1. Ge_(1−x)Si_x (x = 16%) doped with 10^20.11 cm⁻³ Ga and grown at 800 °C: HSE (25% exact exchange in Si, 33% in Ge) defect energies with mass action (remark: an upper limit) log10 of the compensating charge per cm³ 12